{"compound": "bare m-HfO2(-111) surface", "system": "surface Hf atom (bonded to 6 O, and to F of the adsorbate; 0.8 Å below the adsorbate-free surface's top heavy atom) beside intact adsorbed MoF6, coverage 0.76 × 10¹⁴ cm⁻²", "method": "r2SCAN ΔSCF on r2SCAN+rVV10 geometries", "remark": "its lab check passed, but had no case like this; its calibration, in a metal, may not carry over; at best metastable, as a reacted form is lower; less sure for a transition metal in a compound", "BE(Hf 4f7/2) relative to E_vac of the surface prior to adsorption (single-line experimental calibration) [eV]": 21.52}